First-principles data

Zn5Sr (P6/mmm, No. 191); r2SCAN meta-GGA; mean phonon frequency (Sr) 121 cm-1; mean phonon frequency (Zn) 122 cm-1
wurtz-stannite copper cadmium tin sulfide; r2SCAN meta-GGA; mean phonon frequency (Cu) 110 cm-1; mean phonon frequency (Cd) 97 cm-1; mean phonon frequency (Sn) 141 cm-1; mean phonon frequency (S) 257 cm-1
RuCoF6 (R-3, No. 148); r²SCAN+U; mean phonon frequency (Co) 212 cm-1; mean phonon frequency (Ru) 274 cm-1; mean phonon frequency (F) 312 cm-1
AgLuSe2 (P212121, No. 19); r2SCAN meta-GGA; mean phonon frequency (Ag) 67 cm-1; mean phonon frequency (Lu) 93 cm-1; mean phonon frequency (Se) 142 cm-1
ZnLaSbS (R-3m, No. 166); r²SCAN+rVV10; mean phonon frequency (La) 107 cm-1; mean phonon frequency (Zn) 110 cm-1; mean phonon frequency (Sb) 107 cm-1; mean phonon frequency (S) 234 cm-1
nickel(II) hexafluoroantimonate (NiSb2F12) (P-1, No. 2); r²SCAN+U+rVV10; mean phonon frequency (Ni) 227 cm-1; mean phonon frequency (Sb) 246 cm-1; mean phonon frequency (F) 334 cm-1
fairfieldite (Ca2Mn(PO4)2·2H2O); r²SCAN+U; mean phonon frequency (Ca) 211 cm-1; mean phonon frequency (Mn) 180 cm-1; mean phonon frequency (H) 1680 cm-1; mean phonon frequency (P) 637 cm-1; mean phonon frequency (O) 485 cm-1
magnesium aluminate spinel; r2SCAN meta-GGA; mean phonon frequency (Mg) 381 cm-1; mean phonon frequency (Al) 429 cm-1; mean phonon frequency (O) 519 cm-1
Ni3Ti-type Pd3Hf; r2SCAN meta-GGA; mean phonon frequency (Hf) 110 cm-1; mean phonon frequency (Pd) 148 cm-1
HfGd2O5 (Cmcm, No. 63); r2SCAN meta-GGA; mean phonon frequency (Gd) 150 cm-1; mean phonon frequency (Hf) 159 cm-1; mean phonon frequency (O) 408 cm-1
VZrGe (I4/mmm, No. 139); r2SCAN meta-GGA; mean phonon frequency (Zr) 178 cm-1; mean phonon frequency (V) 220 cm-1; mean phonon frequency (Ge) 200 cm-1
Y2SiO4S (Pbcm, No. 57); r2SCAN meta-GGA; mean phonon frequency (Y) 173 cm-1; mean phonon frequency (Si) 595 cm-1; mean phonon frequency (O) 486 cm-1; mean phonon frequency (S) 226 cm-1